[rev-vdW-DF2] NbWSe3Te [P3m1] (remark: doubtful): DOS near EF (about ±0.4 eV) = 0.476 states/eV per atom
[MS2] Y3Cu2 [P6_3/m]: DOS near EF (about ±0.4 eV) = 1.063 states/eV per atom
[PBE+D3] Si7C3 [Cm], neutral C vacancy defect (Vac_C) (site 3 of 3), 30-atom cell: DOS near EF (about ±0.4 eV) = 0.190 states/eV per atom
[PBEsol] tungsten mononitride [P6_3mc]: DOS near EF (about ±0.4 eV) = 0.652 states/eV per atom
[WC] Nb2CIn MAX phase, W at the Nb position (W_Nb), 1 in 16: DOS near EF (about ±0.4 eV) = 0.454 states/eV per atom
[PBEsol] Y2Zn17 [R-3m], Ni at the Zn position (Ni_Zn) (14-fold site), 2.94% Ni: DOS near EF (about ±0.4 eV) = 0.297 states/eV per atom
[r2SCAN] YB2C2 [C2/m], neutral C vacancy defect (Vac_C), 30-atom cell: DOS near EF (about ±0.4 eV) = 0.168 states/eV per atom
[r2SCAN] ordered Ta0.2Nb0.8N [Amm2], C at the N position (C_N) (site 3 of 5), 10% C: DOS near EF (about ±0.4 eV) = 0.260 states/eV per atom
[PBE] hcp copper, neutral lattice vacancy (Vac_Cu), 36-atom cell: DOS near EF (about ±0.4 eV) = 0.310 states/eV per atom
[r2SCAN] ordered ZrAs1.5P0.5 [Pm], Hf at the Zr position (Hf_Zr) (site 4 of 4), 25% Hf: DOS near EF (about ±0.4 eV) = 0.153 states/eV per atom
[PBE] PtNi3Al4 [C2/m], Zn substituting for Pt, 1 in 4: DOS near EF (about ±0.4 eV) = 0.355 states/eV per atom
[PBE] B2 CuZn (remark: doubtful): DOS near EF (about ±0.4 eV) = 0.243 states/eV per atom
[PBE] ordered Ta0.5Nb0.5C [P-6m2], O at the C position (O_C) (next to 3 Nb and 2 Ta), 1 in 16: DOS near EF (about ±0.4 eV) = 0.431 states/eV per atom
[PBEsol] ZrTi5N6 [P-3m1], neutral Ti vacancy defect (Vac_Ti) (site 1 of 3), 48-atom cell: DOS near EF (about ±0.4 eV) = 0.362 states/eV per atom
[LDA] CaCdSn [P31m], neutral Sn vacancy defect (Vac_Sn) (next to 6 Ca and 3 Cd), 27-atom cell: DOS near EF (about ±0.4 eV) = 0.243 states/eV per atom
[PBE] C15 NaPt2 (remark: doubtful): DOS near EF (about ±0.4 eV) = 0.419 states/eV per atom
[r2SCAN] NaGa4 [I4/mmm]: DOS near EF (about ±0.4 eV) = 0.214 states/eV per atom
[LDA] Co6NiPtSi8 [R3]: DOS near EF (about ±0.4 eV) = 0.358 states/eV per atom
[PBEsol] WRuN [P4/nmm]: DOS near EF (about ±0.4 eV) = 0.670 states/eV per atom
[PW91] TiMo3N4 [P-6m2], neutral N vacancy defect (Vac_N) (next to 3 Mo and 3 Ti), 32-atom cell: DOS near EF (about ±0.4 eV) = 0.476 states/eV per atom
[r2SCAN] YAl2 [Fd-3m], neutral O interstitial, 48-atom cell (remark: doubtful: the average over energy may be far from the value at the Fermi level itself, and can even change the other way): DOS near EF (about ±0.4 eV) = 0.431 states/eV per atom
[LDA] Ti3S5Se [P3m1], Br at the S position (Br_S) (site 2 of 5), 1 in 20: DOS near EF (about ±0.4 eV) = 0.300 states/eV per atom
[PBE] ZrTi2N3 [P-3m1], Mo substituting for Ti, 1 in 8: DOS near EF (about ±0.4 eV) = 0.400 states/eV per atom
[PBE] TiIrO4 [P2_1/c]: DOS near EF (about ±0.4 eV) = 0.457 states/eV per atom
[PBEsol] FeB4 [Pnnm], P substituting for B (6-fold site), 6.25% P: DOS near EF (about ±0.4 eV) = 0.435 states/eV per atom
[LDA] Ag2AuIn [F222]: DOS near EF (about ±0.4 eV) = 0.290 states/eV per atom
[RPBE] Zr3C2 [R-3c]: DOS near EF (about ±0.4 eV) = 0.603 states/eV per atom
[PBE] LuRu2Si2 [I4/mmm]: DOS near EF (about ±0.4 eV) = 0.481 states/eV per atom
[PBE+D3(BJ)] ordered SnSSe0.5Te0.5 [P3m1], neutral Se vacancy defect (Vac_Se), 24-atom cell: DOS near EF (about ±0.4 eV) = 0.283 states/eV per atom
[PBE+D3(BJ)] GaAlNP [R3m], neutral antisite N on the P sublattice (N_P), 52-atom cell: DOS near EF (about ±0.4 eV) = 0.146 states/eV per atom
[LDA] C40 niobium disilicide: DOS near EF (about ±0.4 eV) = 0.325 states/eV per atom
[PBEsol] ordered Sn0.4Si0.1Ge0.5 [R3m], N at the Ge position (N_Ge) (next to 3 Ge and 1 Sn), 6.67% N: DOS near EF (about ±0.4 eV) = 0.215 states/eV per atom